Calculated properties

Ge-doped Cu Σ5 (310)[001] symmetric tilt grain boundary (fcc) (on the most open Cu site of the GB, 1 solute/0.81 nm²) was studied in r²SCAN (remark: this method missed its lab check), where its energy of the segregated solute minus that of the solute on a substitutional site in bulk Cu equals -0.14 eV.